Simulation summary

At the r²SCAN+U level, PbBi2NiO6 in R3 shows a splitting between the top valence band and the next same-spin band of 0.03 eV.

At the DFT (r2SCAN) level, Y<sub>3</sub>InO in #129 shows an absorption cross section per unit volume of a small sphere in water from 400 to 700 nm of 23 μm²/μm³ and an absorption cross section per unit volume of a small sphere in water from 700 to 1350 nm of 5.1 μm²/μm³.

According to r²SCAN+rVV10, BiN<sub>2</sub>F<sub>3</sub> in #11 has a stiffness coefficient c<sub>46</sub> of 0.2 GPa.

At the DFT (r2SCAN) level, Mg<sub>6</sub>NbGa<sub>12</sub> in #148 shows a bare plasma frequency ω<sub>pl</sub> of 4.14 eV, a r.m.s. Fermi speed of 5.26 ×10⁵ m/s, a product of electrical resistivity ρ and carrier mean free path λ of 16.5 ×10⁻¹⁶ Ω m², an ω<sub>p</sub>,min of 3.98 eV, a plasma frequency along the direction where it is highest of 4.45 eV and a figure of merit ρλ along the optimal transport axis of 15.0 ×10⁻¹⁶ Ω m².

According to DFT (r2SCAN), Sc<sub>3</sub>ZrGe<sub>2</sub>C<sub>2</sub> in #156 has a mean Bader basin volume V<sub>Bader</sub> of Sc of 10.5 Å^3, a mean Bader basin volume V<sub>Bader</sub> of Zr of 13.3 Å^3, a mean Bader basin volume V<sub>Bader</sub> of Ge of 27.3 Å^3 and a mean Bader basin volume V<sub>Bader</sub> of C of 16.8 Å^3.

According to DFT (r2SCAN), SrMnRuP2 in I-4m2 has a total magnetic moment per atom of 0.00 μB per atom.

At the hybrid DFT (HSE06) level, KTaMoO<sub>6</sub> in #143 shows a calculated band-gap energy of 4.66 eV.

According to r²SCAN+rVV10, CaSn2P2 in P63/mmc has a calcium electric field gradient (V<sub>zz</sub>) of -0.019 ×10²¹ V/m², an EFG asymmetry parameter η at the Ca site of 0.00, a Ca NQCC (absolute value) of 0.019 MHz, a highest ν<sub>NQR</sub>(Ca) of 0.004 MHz, a tin electric field gradient (V<sub>zz</sub>) of -11.9 ×10²¹ V/m² and an EFG asymmetry parameter η at the Sn site of 0.00.

According to DFT (r2SCAN), Pd<sub>4</sub>Ag<sub>3</sub>Au<sub>4</sub> in #71 has an interband ε<sub>2</sub> at 0.5 eV of 59, an interband ε<sub>2</sub> at 0.75 eV of 32, an interband ε<sub>2</sub> at 1 eV of 24, an interband ε<sub>2</sub> at 1.25 eV of 20, an interband ε<sub>2</sub> at 1.5 eV of 19 and an interband ε<sub>2</sub> at 2 eV of 15.

At the DFT (r2SCAN) level, Au7InGe2 in I4/mmm shows a V/N of 19.0 Å3/atom.

According to r²SCAN+rVV10, C<sub>14</sub>H<sub>19</sub>NO<sub>5</sub> in #1 has a density of states effective mass for electrons of 17 m0, an effective density of states in the conduction band at 300 K of 1.8e+21 per cm³, a CB1–CB2 separation of 1.20 eV, a hole effective mass of 8.4 m0, a valence-band density-of-states effective mass of 9.4 m0 and an effective density of states in the valence band at 300 K of 7.2e+20 per cm³.

At the DFT (r2SCAN) level, Hf<sub>4</sub>Co<sub>7</sub>Ge<sub>6</sub> in #229 shows a formation energy of -0.51 eV atom⁻¹.

At the DFT (r2SCAN) level, NiAs-type RhBi in #194 shows a Rh 4d projected DOS at the Fermi level (states/eV per Rh atom) of 0.63, a Bi 6s projected DOS at the Fermi level (states/eV per Bi atom) of 0.075 and a Bi 6p projected DOS at the Fermi level (states/eV per Bi atom) of 0.41.

According to DFT (r2SCAN), Ni<sub>2</sub>RhIr in #25 has a total magnetic moment per atom of 0.00 μB per atom.

At the DFT (r2SCAN) level, Pd<sub>3</sub>S<sub>4</sub> in #227 shows a Pd 4d projected DOS at the Fermi level (states/eV per Pd atom) of 0.25 and a S 3p projected DOS at the Fermi level (states/eV per S atom) of 0.26.

At the r²SCAN+U level, LiMo<sub>3</sub>O<sub>4</sub>(PO<sub>4</sub>)<sub>3</sub> in #2 shows a stiffness coefficient c<sub>24</sub> of 14.9 GPa, a stiffness coefficient c<sub>25</sub> of 5.2 GPa, a stiffness coefficient c<sub>26</sub> of -1.8 GPa, a stiffness coefficient c<sub>34</sub> of 3.1 GPa, a stiffness coefficient c<sub>35</sub> of 10.7 GPa and a stiffness coefficient c<sub>36</sub> of 0.6 GPa.

At the DFT (r2SCAN) level, LaZnGa4 in Cmcm shows a bare plasma frequency ω<sub>pl</sub> of 5.15 eV, a r.m.s. Fermi speed of 7.38 ×10⁵ m/s, a product of electrical resistivity ρ and carrier mean free path λ of 14.8 ×10⁻¹⁶ Ω m², an ω<sub>p</sub>,min of 4.87 eV, a plasma frequency along the direction where it is highest of 5.30 eV and a figure of merit ρλ along the optimal transport axis of 14.1 ×10⁻¹⁶ Ω m².

At the DFT (r2SCAN) level, Al<sub>2</sub>AmSi<sub>2</sub>O<sub>8</sub> in #165 shows an occupation n_3p per Si atom of 0.9, an occupied Si 3p band centre relative to the VBM of -8.59 eV, an occupation n_2p per O atom of 5.2 and an occupied O 2p band centre relative to the VBM of -7.01 eV.

At the r²SCAN+U shifted to the HSE06 gap level, CrP<sub>2</sub>O<sub>6</sub> in #15 shows a principal index of refraction at λ = 589 nm with vibration direction 7° from c of 1.54, a n<sub>b</sub>(589 nm) of 1.56 and a refractive index nearly perpendicular to (100) at a wavelength of 589 nm of 1.59.

According to DFT (r2SCAN), Sr<sub>3</sub>Ir<sub>2</sub>H<sub>12</sub> in #164 has an occupation n_5d per Ir atom of 8.2, an occupied Ir 5d band centre relative to the VBM of -1.11 eV, an occupation n_1s per H atom of 1.3 and an occupied H 1s band centre relative to the VBM of -2.22 eV.

At the DFT (r2SCAN) level, TiAu<sub>4</sub>Zn in #12 shows a Ti 3d projected DOS at the Fermi level (states/eV per Ti atom) of 1.05, an Au 5d projected DOS at the Fermi level (states/eV per Au atom) of 0.059 and a Zn 3d projected DOS at the Fermi level (states/eV per Zn atom) of 0.005.

At the DFT (r2SCAN) level, MnPt<sub>3</sub> in #139 shows a density of states at the Fermi energy of 1.07 per eV per atom.

According to DFT (r2SCAN), SrNiAl4 in Cmcm has a bare plasma frequency ω<sub>pl</sub> of 4.81 eV, a r.m.s. Fermi speed of 7.16 ×10⁵ m/s, a product of electrical resistivity ρ and carrier mean free path λ of 16.3 ×10⁻¹⁶ Ω m², an ω<sub>p</sub>,min of 3.42 eV, a plasma frequency along the direction where it is highest of 6.08 eV and a figure of merit ρλ along the optimal transport axis of 10.6 ×10⁻¹⁶ Ω m².

According to DFT (r2SCAN), the 189Os Mössbauer spectrum of EuOsO<sub>4</sub> in #2 has a mean isomer shift δ (vs. ¹⁸⁹Ir source) of -0.15 mm/s.